Calculated properties

At the PBEsol+U level, CaCuAs (P-6m2) shows a DOS near E_F (about ±0.4 eV) of 0.219 states/eV per atom. At the r2SCAN+D4 level, a Cl_Te center (site 1 of 5) in triclinic CdHg5SeTe5 (No. 1) (site fraction 1/10) (remark: doubtful: it includes the strain energy of another functional's geometry) shows a substitutional energy of -0.37 eV. At the DFT-r2SCAN level, Ti4SnN2O (Amm2) shows a DOS near E_F (about ±0.4 eV) of 0.515 states/eV per atom. At the DFT-HSE06 level, a Vac_Zn[0] center in hexagonal Hf4AuZnC2 (No. 187) (32 atoms per supercell) shows a DOS near E_F (about ±0.4 eV) of 0.467 states/eV per atom. According to DFT-r2SCAN, MnP-type PdSi (No. 62) has a DOS near E_F (about ±0.2 eV) of 0.230 states/eV per atom. At the HSE12 level, orthorhombic YNiGa (010) (No. 62) (d_slab = 4.2 Å) shows a calculated band gap of 0.00 eV. At the DFT-r2SCAN level, cubic Zr2C (001) (No. 227) (d_slab = 7.0 Å) shows a surface energy per unit area of 1.84 J/m². According to SOGGA, the (010) surface of Y3RhPd2InSn2 (Amm2) (6.6 Å film) (remark: doubtful: it includes the strain energy of another functional's geometry) has a surface energy per unit area of 1.53 J/m². At the MS-PBEl level, an In_Ag center (site 2 of 3) in orthorhombic Pd3Ag5 (No. 65) (site fraction 1/20) shows a DOS near E_F (about ±0.4 eV) of 0.390 states/eV per atom. According to MACE-MPA-0 (machine-learned potential), tetragonal TiRh2Si (No. 139) has an incompressibility of 222 GPa. At the DFT-r2SCAN level, a Sb_Hg center (site 1 of 2) in trigonal Hg2ZnTe3 (No. 156) (site fraction 1/8) (remark: doubtful) shows a substitutional energy of 1.70 eV. At the DD-r2SCANH level, a neutral S-on-Cu antisite in CsCuS (Cmcm) (36-atom cell) (remark: doubtful: the k-mesh, or the interpolation on it, may be too coarse) shows a calculated largest gap near E_F of 2.579 eV. At the r2SCAN+SOC level, cubic ZrTiMoPd (110) (No. 216) (d_slab = 9.1 Å) shows a work function φ of 4.29 eV. According to rev-vdW-DF2, a 2D slab of monoclinic BiSb3S2Te4 (No. 6) (thickness of 2 layers) (remark: doubtful) has a conduction band minimum below the vacuum level of 4.56 eV. At the GAM level, cubic V3P (No. 223) shows a DOS near E_F (about ±0.4 eV) of 0.784 states/eV per atom. According to DFT-r2SCAN, tetragonal Hf2Au3 (101) (No. 129) (d_slab = 10.2 Å) has a work function φ of 3.88 eV. At the DFT-PBEsol level, tetragonal TiNbMnRu (110) (No. 99) (d_slab = 10.7 Å) shows a calculated band gap of 0.00 eV. According to DFT-HSE06, Be substituting for Ni (14-fold site) in Ti3Ni4 (R-3) (1 in 16) has a DOS near E_F (about ±0.4 eV) of 0.484 states/eV per atom. At the DFT-r2SCAN level, Pt3B (P2221) shows a DOS near E_F (about ±0.4 eV) of 0.435 states/eV per atom. According to DFT-PBEsol, the (101) surface of Nb4GaGe (P4/mcc) (6.0 Å film) has a work function φ of 4.01 eV. According to DFT-r2SCAN, a neutral Zn vacancy (next to 3 Se and 1 Te) in Cd4Zn2Se5Te (Cm) (36-atom cell) (remark: doubtful: the moment doesn't fit the electron count, so bands are partly filled on this k-mesh) has a calculated largest gap near E_F of 1.179 eV and a calculated electronic gap between occupied and empty levels of 0.000 eV. At the DFT-HSE06 level, Rh3Al4 (R-3m) shows a DOS near E_F (about ±0.2 eV) of 0.399 states/eV per atom. According to LAK, a Vac_In[0] center (site 2 of 2) in tetragonal Au2In2BiSb (No. 115) (supercell size: 24 atoms, reference: pure elements) (remark: doubtful: it includes the strain energy of another functional's geometry) has a defect formation energy of 0.20 eV. According to vdW-DF-C09, an Ag_Au center in rhombohedral Co2AuSi4 (No. 166) (site fraction 1/4) has a DOS near E_F (about ±0.4 eV) of 0.381 states/eV per atom.